We ran HSE06 on C on O's site next to interstitial F in monoclinic HfO2 (space group P21/c) (remark: C_O–F_i can rearrange into a lower defect; F_i can rearrange into a lower defect) and found that its complex binding energy for C_{O}• + F_{i}′ -> (C_{O}-F_{i})× (positive = bound) is 1.84 eV and its complex binding energy for C_{O}′′ + F_{i}′ -> (C_{O}-F_{i})′′′ (positive = bound) is -0.17 eV.